Calculated properties

PBE predicts that W2As3 (space group C2/m, monoclinic) (+1.6% axial strain along [100] at fixed cross-section) has a ⟨dNN⟩ of 2.550 Å, a minimum first-shell distance around W of 2.550 Å and a longest W–X distance (X = first-shell neighbor) of 2.908 Å.
PBE+U gives huntite-type YFe3B4O12 (space group R32, rhombohedral) a cell volume per atom of 10 Å^3/atom.